Computed values

We ran r2SCAN on r2SCAN+rVV10 geometries on a C atom (bonded to 2 H, O and C) of intact adsorbed EtOH on clean amorphous Al2O3 (adsorbate coverage of 0.90 per nm²) (remark: one small patch, and a learned potential made the glass; at best metastable, as a reacted form is lower) and found that its Bader charge of C (ground state) is 0.42 e, its Bader charge of C (with the core hole, counting its charge) is -0.61 e and its adsorbate's gain of Bader electrons with the core hole (which overstates the charge transfer) is 0.12.